DFT results

formula & functional & BSE absorption cross-section at the first Cl K-edge peak [Mb] \\
\hline
cubic Cl₆K₂Te & the Bethe-Salpeter equation for an X-ray absorption spectrum (on r2SCAN's bands) & 0.21 \\
ClH phase III & the Bethe-Salpeter equation for an X-ray absorption spectrum (on r2SCAN's bands) & 0.28 \\